Computed values

With PBE, we obtain for the (010) surface of AlBN2 in Cm (6.7 Å film) an average nearest-neighbour interatomic distance of 1.553 Å, a vertical distance between the film's topmost and bottommost nuclei of 5.607 Å and a minimum atomic pair distance r_min of 1.334 Å.
With LDA, we obtain for the (110) surface plane of fcc palladium (5.5-Å-thick slab) (remark: doubtful: the average over energy may be far from the value at the Fermi level itself, and can even change the other way) an average DOS within approximately ±0.2 eV of the Fermi level of 2.226 states/eV per atom.
Calculations on the (100) surface plane of SiSn in Imm2 (film thickness: 6.3 Å, termination: H) with r2SCAN yield a calculated lowest direct band-gap energy E_dir of 1.587 eV.
Calculations on Al2GaP3 (aluminum gallium phosphide) in Cmc2_1 with WC (remark: doubtful: it includes the strain energy of another functional's geometry) yield an E_f of -0.53 eV atom⁻¹.
Calculations on a sheet of PbBrI in P3m1 (4 layers) with SCAN yield a calculated bandgap energy of 2.28 eV.
Calculations on the (100) surface plane of Ga3P2As in I-4m2 (5.8-Å-thick slab) with PBE yield a CBM depth below vacuum of 4.97 eV.
With PBEsol, we obtain for NaTh3 in Pm-3m a calculated bandgap energy of 0.00 eV.
Calculations on Cd3ZnSe4 (cadmium zinc selenide) in P-43m with PBEsol yield an a-axis length of 5.973 Å.
With LDA, we obtain for a neutral N vacancy (site 4 of 8) in SiGe5N8 in Pm (28-atom cell, from the pure elements) an E_form of 2.87 eV.
With PBEsol, we obtain for the (010) surface of Pt2GeSi in P21/m (3.7 Å film) an electron work function of 4.91 eV.
With LAK, we obtain for a nanosheet of Sn2ZrHfN4Cl4 (remark: doubtful: it includes the strain energy of another functional's geometry) an E_f of -1.19 eV atom⁻¹.
Calculations on hexagonal zinc telluride in P6_3mc with SevenNet-l3i5 (machine-learned potential) yield an E_f of -0.48 eV atom⁻¹. In the lab, ZnTe (zincblende (B3), F-43m) shows a formation enthalpy of -120 kJ/mol (298 K).